First-principles data

Within harmonic transition-state theory on r2SCAN+rVV10//rev-vdW-DF2, the reaction AlCl* → Al* + Cl* on Cu(111) (remark: the same calculation in rev-vdW-DF2 missed its lab check on barriers) is found to have a base-10 logarithm of the forward reaction rate constant in s⁻¹ at 200 °C of 2.2, a base-10 logarithm of the forward reaction rate constant in s⁻¹ at 300 °C of 4.1, a base-10 logarithm of the forward reaction rate constant in s⁻¹ at 400 °C of 5.3, a 300 °C reverse rate constant per site at unit coverages, log10(k/s⁻¹) of 11.4 and a log₁₀ of the surface reaction probability per collision from the gas phase at 300 °C of 0.0.